Calculated properties

* Pt2AgAu9 (P4/mmm, No. 123): r2SCAN states at the Fermi level per eV per atom of its element (Pt 5d) 0.32, states at the Fermi level per eV per atom of its element (Ag 4d) 0.033, states at the Fermi level per eV per atom of its element (Au 5d) 0.15
* Mn5P4 (I4/m, No. 87): r2SCAN volume 15.2 Å³/atom